Computed values

* ordered Ga0.875Al0.125As [F-43m]: DFT-r2SCAN maximum Pockels coefficient r_max 2.46 pm/V, maximum electro-optic figure of merit n³r 91.4 pm/V, largest n³r divided by the dielectric constant along the field 6.98 pm/V, n 3.335
* Sm3Si6N11 [P4bm]: DFT-r2SCAN maximum Pockels coefficient r_max 1.90 pm/V, maximum electro-optic figure of merit n³r 21.8 pm/V, largest n³r divided by the dielectric constant along the field 1.96 pm/V
* Cd2TeSe [I-42d]: r²SCAN and r²SCAN+rVV10 maximum Pockels coefficient r_max 5.51 pm/V, maximum electro-optic figure of merit n³r 104 pm/V, largest n³r divided by the dielectric constant along the field 10.0 pm/V
* AlAgP2Se6 [C2]: r²SCAN and r²SCAN+rVV10 maximum Pockels coefficient r_max 4.05 pm/V, maximum electro-optic figure of merit n³r 111 pm/V, largest n³r divided by the dielectric constant along the field 8.11 pm/V
* CsTi3O19P5 [Cm]: DFT-r2SCAN maximum Pockels coefficient r_max 4.96 pm/V, maximum electro-optic figure of merit n³r 28.4 pm/V, largest n³r divided by the dielectric constant along the field 2.88 pm/V
* KAl2(PO4)2(OH)·4H2O [Pba2]: r²SCAN and r²SCAN+rVV10 maximum Pockels coefficient r_max 2.78 pm/V, maximum electro-optic figure of merit n³r 10.5 pm/V, largest n³r divided by the dielectric constant along the field 1.49 pm/V
* TaLaCa2O6 [Pc]: DFT-r2SCAN maximum Pockels coefficient r_max 3.70 pm/V, maximum electro-optic figure of merit n³r 30.8 pm/V, largest n³r divided by the dielectric constant along the field 1.19 pm/V
* Cd4Al6O12Te [I-43m]: DFT-r2SCAN maximum Pockels coefficient r_max 2.17 pm/V, maximum electro-optic figure of merit n³r 12.9 pm/V, largest n³r divided by the dielectric constant along the field 1.83 pm/V, n 1.813
* LaCa2SbO6 [Pc]: DFT-r2SCAN maximum Pockels coefficient r_max 2.41 pm/V, maximum electro-optic figure of merit n³r 18.0 pm/V, largest n³r divided by the dielectric constant along the field 0.99 pm/V
* BaCa2In6O12 [P-6]: DFT-r2SCAN maximum Pockels coefficient r_max 0.27 pm/V, maximum electro-optic figure of merit n³r 2.35 pm/V, largest n³r divided by the dielectric constant along the field 0.14 pm/V
* half-Heusler NiTbSb: DFT-r2SCAN maximum Pockels coefficient r_max 2.49 pm/V, maximum electro-optic figure of merit n³r 173 pm/V, largest n³r divided by the dielectric constant along the field 8.71 pm/V, n 4.116
* Ag2Sr2SeSF2 [P4mm]: DFT-r2SCAN maximum Pockels coefficient r_max 0.35 pm/V, maximum electro-optic figure of merit n³r 2.95 pm/V, largest n³r divided by the dielectric constant along the field 0.25 pm/V
* Mg2GaPN4 [Pmn21]: DFT-r2SCAN maximum Pockels coefficient r_max 0.53 pm/V, maximum electro-optic figure of merit n³r 5.27 pm/V, largest n³r divided by the dielectric constant along the field 0.58 pm/V
* ordered ZnGe0.5Si0.5N2 [I-4]: DFT-r2SCAN maximum Pockels coefficient r_max 0.52 pm/V, maximum electro-optic figure of merit n³r 6.13 pm/V, largest n³r divided by the dielectric constant along the field 0.64 pm/V
* MgCdS2 [I-42d]: DFT-r2SCAN maximum Pockels coefficient r_max 2.04 pm/V, maximum electro-optic figure of merit n³r 19.5 pm/V, largest n³r divided by the dielectric constant along the field 2.60 pm/V